Simulation summary

[rev-vdW-DF2] CH3CHOH* on dmpd-precovered Ru(0001) (1.3 dmpd/nm²), 1.59 nm² cell, dmpd: 2,4-dimethylpentadienyl: nearest-neighbour C_ads–Ru_surf distance = 2.14 angstrom, nearest-neighbour H_ads–Ru_surf distance = 1.94 angstrom, nearest-neighbour O_ads–Ru_surf distance = 2.26 angstrom, maximum C-H bond length within the adsorbate = 1.16 angstrom, C–C bond length in the adsorbate = 1.52 angstrom, length of the C–O bond in the adsorbed state = 1.49 angstrom
[rev-vdW-DF2] CH3C(N)NC adsorbed on Al/Ru-terminated RuAl(110): nearest-neighbour C_ads–Ru_surf distance = 2.00 angstrom, nearest-neighbour C_ads–Al_surf distance = 2.17 angstrom, nearest-neighbour N_ads–Al_surf distance = 1.92 angstrom, nearest-neighbour N_ads–Ru_surf distance = 2.09 angstrom, maximum C-N bond length within the adsorbate = 1.37 angstrom, C–C bond length in the adsorbate = 1.50 angstrom